Computed values

Task: estimate the HSE result for Os on Si's site in beta-Si3N4 [P63/m] (net spin 1 μB at charge -1 and 0 μB at charge -2, in a metastable form at charge -2) (remark: one charge is never the lowest (negative U); a lower electronic state was found; such values missed their lab check).
Answer: 0 K emission peak width (FWHM) for capture of a VBM hole by the -2 charge state 0.50 eV

Q: What does DD-r2SCAN give for a Bi dopant on a Hf site in monoclinic HfO2 (N↑ − N↓ equivalent to 0 μB at q = +1 and 1 μB at q = 0) (remark: one charge is never the lowest (negative U); such values missed their lab check)?
A: The full width at half maximum of the emission band at 0 K for electron capture at charge +1 is 0.66 eV.

Q: What does r²SCAN give for Au on Si's site next to In on Si's site in diamond cubic Si [Fd-3m] (net spin 2 μB at charge 0 and 1 μB at charge -1) (remark: the spin is unsure; a lower electronic state was found; such values missed their lab check)?
A: The full width at half maximum of the emission band at 0 K for electron capture at charge 0 is 0.05 eV and the 0 K emission peak width (FWHM) for capture of a VBM hole by the -1 charge state is 0.09 eV.

Task: estimate the HISS result for a Ca dopant on a Ga site in wurtzite GaN [P6_3mc, hexagonal] (N↑ − N↓ equivalent to 1 μB at q = 0 and 0 μB at q = -1) (remark: such values missed their lab check).
Answer: full width at half maximum of the emission band at 0 K for electron capture at charge 0 0.44 eV

Task: estimate the DD-r2SCAN result for a Ta interstitial defect in 4H-SiC [P6_3mc, hexagonal] (N↑ − N↓ equivalent to 0 μB at q = +3 and 1 μB at q = +2) (remark: such values missed their lab check).
Answer: full width at half maximum of the emission band at 0 K for electron capture at charge +3 0.35 eV and 0 K emission peak width (FWHM) for capture of a VBM hole by the +2 charge state 0.33 eV

Task: estimate the r²SCAN result for a Br dopant on an O site in low quartz (SiO2) (N↑ − N↓ equivalent to 1 μB at q = 0 and 0 μB at q = -1) (remark: such values missed their lab check).
Answer: 0 K emission peak width (FWHM) for capture of a VBM hole by the -1 charge state 0.65 eV